Calculated properties

Within LAK, the Sn_In defect in TlSe-type GaInTe2 (on 1 of 8 sublattice sites) (remark: doubtful: it includes the strain energy of another functional's geometry) is found to have a substitution energy of 1.4 eV.
Au2CuMg3Y3(10-10) surface (P-62m, No. 189) (19.6-Å-thick slab) was studied in DFT (r2SCAN), where its density of states within about 0.2 eV of the Fermi level equals 0.802 states/eV per atom.